Computed values

compound & symmetry & system & method & remark & result \\
\hline
cubic TlHg & Pm$\bar{3}$m & r2SCAN-optimized geometry & r²SCAN + Boltzmann transport with a constant relaxation time & this method missed its lab check on Hall coefficients for a constant mean free path & ordinary R$_H$ at 295 K (low-field limit, negative if electron-like) -2.32 ×10⁻¹⁰ m³/C \\
tetragonal InPd$_5$P & P4/mmm & - & r²SCAN + Boltzmann transport with electron-phonon scattering & this method missed its lab check on Hall coefficients for a constant mean free path & ordinary Hall effect (OHE) coefficient in a weak a-axis magnetic field at 295 K (negative for electrons) 2.07 ×10⁻¹⁰ m³/C; low-field ordinary Hall coeff. (295 K, B ∥ c, n-type negative) 6.96 ×10⁻¹⁰ m³/C; ordinary Hall effect (OHE) coefficient averaged over orientations at 295 K (weak field, negative for electrons) 3.70 ×10⁻¹⁰ m³/C; phonon-limited Hall mobility at 295 K from direction-averaged transport coefficients 29 cm²/Vs \\
ScRu3C & Pm-3m & r2SCAN structure & r²SCAN + Boltzmann transport with a constant mean free path & this method missed its lab check & ordinary R$_H$ at 295 K (low-field limit, negative if electron-like) 2.08 ×10⁻¹⁰ m³/C \\
D019 MgCd3 & P63/mmc & r2SCAN structure & r²SCAN + SOC + Boltzmann transport with a constant mean free path & the same calculation in r2SCAN missed its lab check & ordinary Hall effect (OHE) coefficient in a weak a-axis magnetic field at 295 K (negative for electrons) 1.49 ×10⁻¹⁰ m³/C; low-field ordinary Hall coeff. (295 K, B ∥ c, n-type negative) 0.774 ×10⁻¹⁰ m³/C; ordinary Hall effect (OHE) coefficient averaged over orientations at 295 K (weak field, negative for electrons) 1.25 ×10⁻¹⁰ m³/C \\
orthorhombic PtNbGe & Pnma & r²SCAN geometry, b < a < c setting & r²SCAN + Boltzmann transport with a constant mean free path & this method missed its lab check & ordinary Hall effect (OHE) coefficient in a weak a-axis magnetic field at 295 K (negative for electrons) -1.69 ×10⁻¹⁰ m³/C; 295 K ordinary Hall coeff. (low field, B along b, − for electrons, + for holes) -7.26 ×10⁻¹⁰ m³/C; low-field ordinary Hall coeff. (295 K, B ∥ c, n-type negative) -2.87 ×10⁻¹⁰ m³/C; ordinary Hall effect (OHE) coefficient averaged over orientations at 295 K (weak field, negative for electrons) -3.94 ×10⁻¹⁰ m³/C \\
hexagonal Sn$_5$Ir$_6$B$_2$ & P$\bar{6}$2m & r2SCAN-optimized geometry & LAK + Boltzmann transport with a constant mean free path & the same calculation in r2SCAN missed its lab check & ordinary Hall effect (OHE) coefficient in a weak a-axis magnetic field at 295 K (negative for electrons) 3.60 ×10⁻¹⁰ m³/C; low-field ordinary Hall coeff. (295 K, B ∥ c, n-type negative) -1.10 ×10⁻¹⁰ m³/C; ordinary Hall effect (OHE) coefficient averaged over orientations at 295 K (weak field, negative for electrons) 2.03 ×10⁻¹⁰ m³/C \\
Nb$_2$CAs MAX phase & P6$_3$/mmc & r2SCAN-optimized geometry & HSE06 + Boltzmann transport with a constant relaxation time & the same calculation in r2SCAN missed its lab check on Hall coefficients for a constant mean free path & ordinary Hall effect (OHE) coefficient in a weak a-axis magnetic field at 295 K (negative for electrons) -1.29 ×10⁻¹⁰ m³/C; low-field ordinary Hall coeff. (295 K, B ∥ c, n-type negative) -1.40 ×10⁻¹⁰ m³/C; ordinary Hall effect (OHE) coefficient averaged over orientations at 295 K (weak field, negative for electrons) -1.33 ×10⁻¹⁰ m³/C \\
tetragonal CdRh$_2$La$_2$ & P4/mbm & r2SCAN-optimized geometry & LAK + Boltzmann transport with a constant relaxation time & the same calculation in r2SCAN missed its lab check on Hall coefficients for a constant mean free path & ordinary Hall effect (OHE) coefficient in a weak a-axis magnetic field at 295 K (negative for electrons) -5.16 ×10⁻¹⁰ m³/C; low-field ordinary Hall coeff. (295 K, B ∥ c, n-type negative) -10.2 ×10⁻¹⁰ m³/C; ordinary Hall effect (OHE) coefficient averaged over orientations at 295 K (weak field, negative for electrons) -6.83 ×10⁻¹⁰ m³/C \\
YMgCu4 & F-43m & r2SCAN structure & r²SCAN + SOC + Boltzmann transport with a constant relaxation time & the same calculation in r2SCAN missed its lab check on Hall coefficients for a constant mean free path & ordinary R$_H$ at 295 K (low-field limit, negative if electron-like) -1.09 ×10⁻¹⁰ m³/C \\
Au3Cd & Pm-3m & r2SCAN structure & LAK + Boltzmann transport with a constant mean free path & the same calculation in r2SCAN missed its lab check & ordinary R$_H$ at 295 K (low-field limit, negative if electron-like) -0.526 ×10⁻¹⁰ m³/C \\
hexagonal WC & P$\bar{6}$m2 & r2SCAN-optimized geometry & LAK + Boltzmann transport with a constant relaxation time & the same calculation in r2SCAN missed its lab check on Hall coefficients for a constant mean free path & ordinary Hall effect (OHE) coefficient in a weak a-axis magnetic field at 295 K (negative for electrons) 19.7 ×10⁻¹⁰ m³/C; low-field ordinary Hall coeff. (295 K, B ∥ c, n-type negative) 22.2 ×10⁻¹⁰ m³/C; ordinary Hall effect (OHE) coefficient averaged over orientations at 295 K (weak field, negative for electrons) 20.5 ×10⁻¹⁰ m³/C \\
Mg3Ru2 & P4132 & r2SCAN structure & r²SCAN + Boltzmann transport with a constant mean free path & this method missed its lab check; the mean Hall coefficient's sign depends on the scattering that is assumed; the bands' parts of the mean Hall coefficient nearly cancel, so unequal scattering could change even its sign & ordinary R$_H$ at 295 K (low-field limit, negative if electron-like) 2.67 ×10⁻¹⁰ m³/C \\
orthorhombic Co$_2$MoB$_4$ & Immm & crystal structure from r²SCAN, cell edges a, b, c in order of increasing length & PBEsol + Boltzmann transport with a constant relaxation time & the same calculation in r2SCAN missed its lab check on Hall coefficients for a constant mean free path; a component's sign depends on the scattering that is assumed & ordinary Hall effect (OHE) coefficient in a weak a-axis magnetic field at 295 K (negative for electrons) -0.048 ×10⁻¹⁰ m³/C; 295 K ordinary Hall coeff. (low field, B along b, − for electrons, + for holes) -0.665 ×10⁻¹⁰ m³/C; low-field ordinary Hall coeff. (295 K, B ∥ c, n-type negative) 0.471 ×10⁻¹⁰ m³/C; ordinary Hall effect (OHE) coefficient averaged over orientations at 295 K (weak field, negative for electrons) -0.081 ×10⁻¹⁰ m³/C \\
hexagonal PbPdCa & P$\bar{6}$2m & r2SCAN-optimized geometry & PBEsol + Boltzmann transport with a constant relaxation time & the same calculation in r2SCAN missed its lab check on Hall coefficients for a constant mean free path & ordinary Hall effect (OHE) coefficient in a weak a-axis magnetic field at 295 K (negative for electrons) 3.98 ×10⁻¹⁰ m³/C; low-field ordinary Hall coeff. (295 K, B ∥ c, n-type negative) 9.40 ×10⁻¹⁰ m³/C; ordinary Hall effect (OHE) coefficient averaged over orientations at 295 K (weak field, negative for electrons) 5.79 ×10⁻¹⁰ m³/C \\
Na2AuSn3 & P63/mmc & r2SCAN structure & r²SCAN + Boltzmann transport with a constant relaxation time & this method missed its lab check on Hall coefficients for a constant mean free path; the mean Hall coefficient's sign depends on the scattering that is assumed & ordinary Hall effect (OHE) coefficient in a weak a-axis magnetic field at 295 K (negative for electrons) 5.21 ×10⁻¹⁰ m³/C; low-field ordinary Hall coeff. (295 K, B ∥ c, n-type negative) 11.9 ×10⁻¹⁰ m³/C; ordinary Hall effect (OHE) coefficient averaged over orientations at 295 K (weak field, negative for electrons) 7.44 ×10⁻¹⁰ m³/C \\
tetragonal CoNb$_4$Si & P4/mcc & r2SCAN-optimized geometry & r²SCAN + Boltzmann transport with a constant relaxation time & this method missed its lab check on Hall coefficients for a constant mean free path; a component's sign depends on the scattering that is assumed & ordinary Hall effect (OHE) coefficient in a weak a-axis magnetic field at 295 K (negative for electrons) 2.30 ×10⁻¹⁰ m³/C; low-field ordinary Hall coeff. (295 K, B ∥ c, n-type negative) 0.417 ×10⁻¹⁰ m³/C; ordinary Hall effect (OHE) coefficient averaged over orientations at 295 K (weak field, negative for electrons) 1.67 ×10⁻¹⁰ m³/C \\
B33 PtHf & Cmcm & b > c > a & RPBE + Boltzmann transport with electron-phonon scattering & the same calculation in r2SCAN missed its lab check on Hall coefficients for a constant mean free path; the lattice has imaginary phonons at 295 K in one or more functionals & ordinary Hall effect (OHE) coefficient in a weak a-axis magnetic field at 295 K (negative for electrons) -4.44 ×10⁻¹⁰ m³/C; 295 K ordinary Hall coeff. (low field, B along b, − for electrons, + for holes) -4.03 ×10⁻¹⁰ m³/C; low-field ordinary Hall coeff. (295 K, B ∥ c, n-type negative) -3.23 ×10⁻¹⁰ m³/C; ordinary Hall effect (OHE) coefficient averaged over orientations at 295 K (weak field, negative for electrons) -3.90 ×10⁻¹⁰ m³/C; phonon-limited Hall mobility at 295 K from direction-averaged transport coefficients 18 cm²/Vs \\
orthorhombic Al$_4$Pt$_4$Ba$_3$ & Cmcm & r²SCAN geometry, b < a < c setting & r²SCAN + SOC + Boltzmann transport with a constant mean free path & the same calculation in r2SCAN missed its lab check & ordinary Hall effect (OHE) coefficient in a weak a-axis magnetic field at 295 K (negative for electrons) -9.92 ×10⁻¹⁰ m³/C; 295 K ordinary Hall coeff. (low field, B along b, − for electrons, + for holes) -8.30 ×10⁻¹⁰ m³/C; low-field ordinary Hall coeff. (295 K, B ∥ c, n-type negative) 8.39 ×10⁻¹⁰ m³/C; ordinary Hall effect (OHE) coefficient averaged over orientations at 295 K (weak field, negative for electrons) -3.28 ×10⁻¹⁰ m³/C \\
hexagonal Ni$_3$MgB$_2$ & P6$_4$22 & r2SCAN-optimized geometry & HSE06 + Boltzmann transport with a constant relaxation time & the same calculation in r2SCAN missed its lab check on Hall coefficients for a constant mean free path; so anisotropic that a polycrystal's value can lie far from the mean & ordinary Hall effect (OHE) coefficient in a weak a-axis magnetic field at 295 K (negative for electrons) 29.8 ×10⁻¹⁰ m³/C; low-field ordinary Hall coeff. (295 K, B ∥ c, n-type negative) -9.72 ×10⁻¹⁰ m³/C; ordinary Hall effect (OHE) coefficient averaged over orientations at 295 K (weak field, negative for electrons) 16.7 ×10⁻¹⁰ m³/C \\
ZrIr3B4 & P63/m & r2SCAN structure & r²SCAN + Boltzmann transport with a constant relaxation time & this method missed its lab check on Hall coefficients for a constant mean free path; so anisotropic that a polycrystal's value can lie far from the mean & ordinary Hall effect (OHE) coefficient in a weak a-axis magnetic field at 295 K (negative for electrons) -3.37 ×10⁻¹⁰ m³/C; low-field ordinary Hall coeff. (295 K, B ∥ c, n-type negative) 3.31 ×10⁻¹⁰ m³/C; ordinary Hall effect (OHE) coefficient averaged over orientations at 295 K (weak field, negative for electrons) -1.14 ×10⁻¹⁰ m³/C \\
LaAu & Cmcm & r2SCAN structure, axes a < c < b & PBEsol + Boltzmann transport with a constant relaxation time & the same calculation in r2SCAN missed its lab check on Hall coefficients for a constant mean free path; the mean Hall coefficient's sign depends on the scattering that is assumed & ordinary Hall effect (OHE) coefficient in a weak a-axis magnetic field at 295 K (negative for electrons) -2.76 ×10⁻¹⁰ m³/C; 295 K ordinary Hall coeff. (low field, B along b, − for electrons, + for holes) -2.87 ×10⁻¹⁰ m³/C; low-field ordinary Hall coeff. (295 K, B ∥ c, n-type negative) -2.06 ×10⁻¹⁰ m³/C; ordinary Hall effect (OHE) coefficient averaged over orientations at 295 K (weak field, negative for electrons) -2.56 ×10⁻¹⁰ m³/C \\
cubic Pt$_3$NaO$_4$ & Pm$\bar{3}$n & r2SCAN-optimized geometry & PBEsol + Boltzmann transport with a constant mean free path & the same calculation in r2SCAN missed its lab check & ordinary R$_H$ at 295 K (low-field limit, negative if electron-like) -0.698 ×10⁻¹⁰ m³/C \\
cubic CoHf$_2$ & Fd$\bar{3}$m & r2SCAN-optimized geometry & LAK + Boltzmann transport with a constant relaxation time & the same calculation in r2SCAN missed its lab check on Hall coefficients for a constant mean free path & ordinary R$_H$ at 295 K (low-field limit, negative if electron-like) -3.95 ×10⁻¹⁰ m³/C \\
tetragonal AlPt$_3$ & P4/mbm & r2SCAN-optimized geometry & PBEsol + Boltzmann transport with a constant mean free path & the same calculation in r2SCAN missed its lab check; the mean Hall coefficient's sign depends on the scattering that is assumed & ordinary Hall effect (OHE) coefficient in a weak a-axis magnetic field at 295 K (negative for electrons) -2.08 ×10⁻¹⁰ m³/C; low-field ordinary Hall coeff. (295 K, B ∥ c, n-type negative) 1.19 ×10⁻¹⁰ m³/C; ordinary Hall effect (OHE) coefficient averaged over orientations at 295 K (weak field, negative for electrons) -0.985 ×10⁻¹⁰ m³/C \\
tetragonal IrLaAs & I4$_1$md & r2SCAN-optimized geometry & r²SCAN + SOC + Boltzmann transport with a constant mean free path & the same calculation in r2SCAN missed its lab check; a component's sign depends on the scattering that is assumed & ordinary Hall effect (OHE) coefficient in a weak a-axis magnetic field at 295 K (negative for electrons) 3.87 ×10⁻¹⁰ m³/C; low-field ordinary Hall coeff. (295 K, B ∥ c, n-type negative) -0.143 ×10⁻¹⁰ m³/C; ordinary Hall effect (OHE) coefficient averaged over orientations at 295 K (weak field, negative for electrons) 2.53 ×10⁻¹⁰ m³/C \\
MoSi2-type Ni$_2$Ta & - & r2SCAN-optimized geometry & HSE06 + Boltzmann transport with a constant mean free path & the same calculation in r2SCAN missed its lab check; the lattice has imaginary phonons at 295 K in one or more functionals & ordinary Hall effect (OHE) coefficient in a weak a-axis magnetic field at 295 K (negative for electrons) 0.837 ×10⁻¹⁰ m³/C; low-field ordinary Hall coeff. (295 K, B ∥ c, n-type negative) 1.12 ×10⁻¹⁰ m³/C; ordinary Hall effect (OHE) coefficient averaged over orientations at 295 K (weak field, negative for electrons) 0.930 ×10⁻¹⁰ m³/C \\
L12 Ru$_3$Nb & Pm$\bar{3}$m & r2SCAN-optimized geometry & HSE06 + Boltzmann transport with a constant relaxation time & the same calculation in r2SCAN missed its lab check on Hall coefficients for a constant mean free path & ordinary R$_H$ at 295 K (low-field limit, negative if electron-like) 1.26 ×10⁻¹⁰ m³/C \\
tetragonal RuNb & - & r2SCAN-optimized geometry & PBEsol + Boltzmann transport with a constant relaxation time & the same calculation in r2SCAN missed its lab check on Hall coefficients for a constant mean free path; the lattice has imaginary phonons at 295 K in one or more functionals; the mean Hall coefficient's sign depends on the scattering that is assumed & ordinary Hall effect (OHE) coefficient in a weak a-axis magnetic field at 295 K (negative for electrons) 0.438 ×10⁻¹⁰ m³/C; low-field ordinary Hall coeff. (295 K, B ∥ c, n-type negative) 0.785 ×10⁻¹⁰ m³/C; ordinary Hall effect (OHE) coefficient averaged over orientations at 295 K (weak field, negative for electrons) 0.554 ×10⁻¹⁰ m³/C \\
orthorhombic RhZrGe & Pnma & r²SCAN geometry, b < a < c setting & r²SCAN + SOC + Boltzmann transport with a constant relaxation time & the same calculation in r2SCAN missed its lab check on Hall coefficients for a constant mean free path & ordinary Hall effect (OHE) coefficient in a weak a-axis magnetic field at 295 K (negative for electrons) -0.626 ×10⁻¹⁰ m³/C; 295 K ordinary Hall coeff. (low field, B along b, − for electrons, + for holes) 1.81 ×10⁻¹⁰ m³/C; low-field ordinary Hall coeff. (295 K, B ∥ c, n-type negative) 1.73 ×10⁻¹⁰ m³/C; ordinary Hall effect (OHE) coefficient averaged over orientations at 295 K (weak field, negative for electrons) 0.974 ×10⁻¹⁰ m³/C \\
tetragonal Rh$_4$Ba$_3$Ge$_{16}$ & I4/mmm & r2SCAN-optimized geometry & LAK + Boltzmann transport with a constant mean free path & the same calculation in r2SCAN missed its lab check & ordinary Hall effect (OHE) coefficient in a weak a-axis magnetic field at 295 K (negative for electrons) 1.24 ×10⁻¹⁰ m³/C; low-field ordinary Hall coeff. (295 K, B ∥ c, n-type negative) 0.273 ×10⁻¹⁰ m³/C; ordinary Hall effect (OHE) coefficient averaged over orientations at 295 K (weak field, negative for electrons) 0.916 ×10⁻¹⁰ m³/C \\
orthorhombic Sr$_2$LiGe$_3$ & Pnnm & r2SCAN cell and atomic positions, with b > a > c & r²SCAN + SOC + Boltzmann transport with a constant relaxation time & the same calculation in r2SCAN missed its lab check on Hall coefficients for a constant mean free path; so anisotropic that a polycrystal's value can lie far from the mean; numerically unsure, as it hardly conducts in one direction & ordinary Hall effect (OHE) coefficient in a weak a-axis magnetic field at 295 K (negative for electrons) 8.78 ×10⁻¹⁰ m³/C; 295 K ordinary Hall coeff. (low field, B along b, − for electrons, + for holes) 15.7 ×10⁻¹⁰ m³/C; low-field ordinary Hall coeff. (295 K, B ∥ c, n-type negative) 28.2 ×10⁻¹⁰ m³/C; ordinary Hall effect (OHE) coefficient averaged over orientations at 295 K (weak field, negative for electrons) 17.6 ×10⁻¹⁰ m³/C \\
hexagonal SnMg$_3$ & P6$_3$/mmc & r2SCAN-optimized geometry & LAK + Boltzmann transport with a constant relaxation time & the same calculation in r2SCAN missed its lab check on Hall coefficients for a constant mean free path; a component's sign depends on the scattering that is assumed & ordinary Hall effect (OHE) coefficient in a weak a-axis magnetic field at 295 K (negative for electrons) -0.873 ×10⁻¹⁰ m³/C; low-field ordinary Hall coeff. (295 K, B ∥ c, n-type negative) 0.957 ×10⁻¹⁰ m³/C; ordinary Hall effect (OHE) coefficient averaged over orientations at 295 K (weak field, negative for electrons) -0.263 ×10⁻¹⁰ m³/C \\